| compound | symmetry | case | functional | remark | result |
|---|---|---|---|---|---|
| barium scandium oxide BaSc2O4 | #141 | chlorine on the oxygen site (ClO), substitution level 1/16 | mBEEF | - | net spin moment of the cell 0.999 μB; largest spin moment on one atom 0.290 μB |
| tantalum phosphide TaP | #109 | scandium on the tantalum site (ScTa), substitution level 1/18 | DFT-HSE06 | - | theoretical gap between filled and empty levels 0.000 eV |
| MnCoGa | I4mm | (100) surface, 7.4 Å film | DFT-r2SCAN | - | density of states within about 0.2 eV of the Fermi level 0.384 states/eV per atom; spin polarisation near the Fermi level 6.63 %; largest spin moment on one atom 4.021 μB |
| Y4Rh3Pd | P4/mmm | neutral Rh vacancy (site 2 of 3), 32-atom cell | DFT-r2SCAN | - | density of states within about 0.4 eV of the Fermi level 0.522 states/eV per atom |
| scandium zirconium oxide Sc2ZrO | #194 | - | SevenNet-l3i5 (machine-learned potential) | doubtful: it relaxed to a cell whose proportions differ from the given one's by over 8% | formation energy -1.23 eV/atom |
| In5AlN5As | #1 | zinc on the indium site (ZnIn) (site 3 of 5), substitution level 1/10 | SG4 | doubtful: it includes the strain energy of another functional's geometry | substitution energy 0.44 eV |
| DyAu2Al2 intermetallic | #129 | (100) slab, 4.3 Å thin film | PBEsol+U | - | theoretical band gap 0.00 eV |
| La2GaAl5 intermetallic | #38 | cadmium on the gallium site (CdGa), substitution level 1/4 | DFT-r2SCAN | - | substitution energy 0.78 eV |